First-principles data

crystal  space group  case  functional  surface energy [J/m2]
orthorhombic B6Mo2V3  Cmmm, No. 65  (111)-oriented surface  DFT (r2SCAN)  3.00
rocksaline MgMoN2  -  (10-14)-oriented surface  DFT (r2SCAN)  2.86